## FeLi$_2$Br$_5$ (Cm)
DFT (r2SCAN) results
calculated energy gap: 0.94 eV

## WTaO$_5$ (C2/c)
DFT (PBEsol) results
average Ta-site bond length (4 nearest neighbors): 1.852 Å

## ZnTi$_2$Zr$_2$ (Cmmm)
optB88-vdW results
N(E) within ~0.2 eV of E$_F$: 1.258 states/eV per atom

## Cu$_2$LuSi (Cmcm), ε$_{biax}$ = -1% in the (100) plane
DFT (r2SCAN) results
a-axis lattice constant: 3.968 Å
unit-cell parameter b: 9.691 Å
cell length c: 6.366 Å
density: 8.958 g/cm³
nearest-neighbor distance averaged over all atoms: 2.534 Å
shortest Lu nearest-neighbour distance: 2.786 Å

## WCr10 (C2/m), +1% biaxial strain in the (010) plane
PET-MAD-S 1.6 (machine-learned potential) results
total energy per atom referenced to zero strain: 3.176 meV/atom
average in-plane stress (tensile positive): 4.249 GPa

## Mn3FeHg2Al2 (Fmmm)
LDA (VWN) results
magnetic moment per atom: 1.28 μB per atom

## ordered Ba$_{0.5}$Sr$_{0.5}$MgIn$_3$ (C222)
r2SCAN+SOC results
N(E) within ~0.2 eV of E$_F$: 0.274 states/eV per atom

## ordered Sc$_{0.4}$In$_{0.4}$Ga$_{0.2}$N (R3m)
DFT (PBEsol) results
calculated E$_g$ (direct): 1.402 eV